Calculated properties

Calculations on Ni substituting for Pt in Y3Pt2AuZn3 (P31m) (1 in 6) with HSE06 (remark: doubtful: it includes the strain energy of another functional's geometry) yield a ΔE_sub of 1.98 eV.

Calculations on Si substituting for Al (site 2 of 5) in In2Al5As7 (Cm) (1 in 15) with HSE06 yield a computed widest DOS gap near the Fermi level EF of 1.774 eV and a computed gap between the highest occupied and lowest unoccupied levels of 0.000 eV.

Calculations on a 2D slab of triclinic Re2SSe3 (P-1) (1-layer-thick film) with HSE06+D3 yield an ionization potential (IP) of 5.83 eV.

Calculations on a substitutional Sn impurity at the In site in tetragonal Pd5InSe (P4/mmm) (1/4 substitution) with rev-vdW-DF2 (remark: doubtful: it includes the strain energy of another functional's geometry) yield a ΔE_sub of 0.50 eV.